{"compound": "lonsdaleite Ge", "method": "B3PW91", "remark": "doubtful: the step to a band edge, which was taken from another method's bands, may not hold here", "calculated electronic band gap [eV]": 0.00}
{"compound": "demicheleite-(Br) (BiSBr)", "system": "+3.6% [010] uniaxial strain, lateral dimensions fixed", "experimental value": "unstrained BiSBr (SbSI type, Pnma): band gap 1.88 eV", "method": "HSE06@PBE", "calculated electronic band gap [eV]": 2.53}
{"compound": "Mn3Ni3AsP2", "space_group": "P-6", "system": "+2.4% biaxial strain in (0001), no Poisson relaxation", "method": "rev-vdW-DF2", "calculated electronic band gap [eV]": 0.00}
{"compound": "KFeTi2O6", "space_group": "P4/mmm", "method": "GGA-PBE", "calculated electronic band gap [eV]": 0.00}